Simulation summary

- Mg3IrPt2In3 (P-62m, no. 189), 193Ir Mössbauer spectroscopy: r²SCAN isomer shift against Ir metal (Ir) -0.46 mm/s
- Ni2Ir (I4/mmm, no. 139), 193Ir Mössbauer spectroscopy: r²SCAN isomer shift against Ir metal (Ir) 0.69 mm/s
- SrBi2IrO6 (P21/c, no. 14), 193Ir Mössbauer spectroscopy: r²SCAN isomer shift against Ir metal (Ir) -0.97 mm/s
- IrPtZn2 (P4/mmm), 193Ir Mössbauer spectrum: r²SCAN isomer shift against Ir metal (Ir) -1.28 mm/s
- Cs2IrI2Cl4 (I4/mmm, no. 139), 193Ir Mössbauer spectroscopy: r2SCAN+rVV10 isomer shift against Ir metal (Ir) -1.25 mm/s
- HfIrCuSn (F-43m, no. 216), 193Ir Mössbauer spectroscopy: r²SCAN isomer shift against Ir metal (Ir) 0.46 mm/s, quadrupole splitting (Ir) 0.00 mm/s
- Fe3IrPt4 (Pmma, no. 51), 193Ir Mössbauer spectroscopy: r²SCAN isomer shift against Ir metal (Ir) -0.17 mm/s
- IrCu2Zn8 (Immm, no. 71), 193Ir Mössbauer spectroscopy: r²SCAN isomer shift against Ir metal (Ir) -0.71 mm/s
- Y2Ru4IrB4 (Fmmm, no. 69), 193Ir Mössbauer spectroscopy: r²SCAN isomer shift against Ir metal (Ir) 0.70 mm/s
- MgTiCoIr (F-43m), 193Ir Mössbauer spectrum: r²SCAN isomer shift against Ir metal (Ir) 1.51 mm/s
- IrPd3Ge4 (Pm), 193Ir Mössbauer spectrum: r²SCAN isomer shift against Ir metal (Ir) -0.51 mm/s
- IrCu3 (R-3m, no. 166), 193Ir Mössbauer spectroscopy: r²SCAN isomer shift against Ir metal (Ir) 0.59 mm/s
- AuIrS2 (P63/mmc), 193Ir Mössbauer spectrum: r²SCAN isomer shift against Ir metal (Ir) -0.40 mm/s
- Ag3IrCl6F2 (C2/m, no. 12), 193Ir Mössbauer spectroscopy: r²SCAN isomer shift against Ir metal (Ir) -1.22 mm/s
- NbIr3 (P63/mmc), 193Ir Mössbauer spectrum: r²SCAN isomer shift against Ir metal (Ir) 0.60 mm/s
- La3Ir2Ga3 (Cmcm, no. 63), 193Ir Mössbauer spectroscopy: r²SCAN isomer shift against Ir metal (Ir) 1.18 mm/s
- MgIr4B4 (P42/nmc), 193Ir Mössbauer spectrum: r²SCAN isomer shift against Ir metal (Ir) -0.34 mm/s
- RbIrF6 (R-3m), 193Ir Mössbauer spectrum: r²SCAN isomer shift against Ir metal (Ir) -0.38 mm/s
- Sr2MgIr (R3m, no. 160), 193Ir Mössbauer spectroscopy: r2SCAN+rVV10 isomer shift against Ir metal (Ir) 1.70 mm/s
- Mg8Ir2Bi3 (Cmmm, no. 65), 193Ir Mössbauer spectroscopy: r²SCAN isomer shift against Ir metal (Ir) 0.49 mm/s
- IrIn2Sn (Cmcm, no. 63), 193Ir Mössbauer spectroscopy: r²SCAN isomer shift against Ir metal (Ir) -0.57 mm/s
- Sr4Fe3IrSi4 (Pm), 193Ir Mössbauer spectrum: r2SCAN+rVV10 isomer shift against Ir metal (Ir) 0.50 mm/s
- IrPtB (P21/m, no. 11), 193Ir Mössbauer spectroscopy: r²SCAN isomer shift against Ir metal (Ir) -0.08 mm/s
- BiCuIrO6 (Pc, no. 7), 193Ir Mössbauer spectroscopy: r²SCAN isomer shift against Ir metal (Ir) 0.15 mm/s
- Cr3Rh3Ir2 (Immm, no. 71), 193Ir Mössbauer spectroscopy: r²SCAN isomer shift against Ir metal (Ir) 0.94 mm/s
- Ba3CaIrO6 (R-3c, no. 167), 193Ir Mössbauer spectroscopy: r²SCAN isomer shift against Ir metal (Ir) -0.94 mm/s
- Sc3RhIr2Sn3 (P-62m, no. 189), 193Ir Mössbauer spectroscopy: r²SCAN isomer shift against Ir metal (Ir) 0.51 mm/s
- Mg8Ni2Ir (C2/m, no. 12), 193Ir Mössbauer spectroscopy: r²SCAN isomer shift against Ir metal (Ir) 0.40 mm/s
- Rh5IrAl6 (Cmmm, no. 65), 193Ir Mössbauer spectroscopy: r²SCAN isomer shift against Ir metal (Ir) -0.42 mm/s
- IrPd2Al8 (C2/m), 193Ir Mössbauer spectrum: r²SCAN isomer shift against Ir metal (Ir) 0.77 mm/s
- La2Mg4IrAg (Amm2, no. 38), 193Ir Mössbauer spectroscopy: r²SCAN isomer shift against Ir metal (Ir) 1.48 mm/s
- Y2IrAs (Amm2, no. 38), 193Ir Mössbauer spectroscopy: r²SCAN isomer shift against Ir metal (Ir) 1.65 mm/s